Computed values

At the DFT (LDA) level, CsCdP (space group P6$_{3}$/mmc) shows a calculated energy band gap of 0.35 eV.
According to WC, scheelite-type SrMoO$_{4}$ (space group I4$_{1}$/a) has a calculated energy band gap of 3.68 eV.
At the DFT-HSE06 level, Tl2PdHgCl6 (space group C2/m) shows a calculated energy band gap of 2.82 eV.
According to rVV10, InAlCl$_{6}$ (space group C2) has a calculated energy band gap of 3.29 eV.
According to DFT-r2SCAN, InGaAsSb (space group P4mm) (-0.75% biaxial strain in the (001) plane) has a calculated energy band gap of 0.00 eV.
According to DFT-r2SCAN, Sr2NaO2Br (space group R-3m) has a calculated energy band gap of 2.50 eV.
At the DFT-HSE06 level, Ga$_{4}$N$_{3}$Sb (space group Pm) shows a calculated energy band gap of 0.00 eV.
According to DFT-HSE06, AuAsTe$_{4}$ (space group C2/m) (-1.5% uniaxial strain along [100]) has a calculated energy band gap of 0.00 eV.
At the AM05 level, YNi$_{4}$Sn (space group Cmmm) shows a calculated energy band gap of 0.00 eV.
At the HISS level, ZrSn$_{2}$S$_{3}$Se$_{3}$ (space group R3) shows a calculated energy band gap of 1.38 eV.
At the DFT-PBEsol level, zinc-blende BeSe (space group F-43m) (-2.4% biaxial strain in the (111) plane) shows a calculated energy band gap of 2.25 eV. Experimentally, unstrained BeSe (F-43m) has a band gap of 4.0 eV.
According to DFT-HSE06, CaRuNiO6 (space group P312) (on the lattice of BaRuNiO6) (remark: doubtful: the run may have ended in a false, metastable or unconverged electronic or spin state) has a calculated energy band gap of 0.00 eV.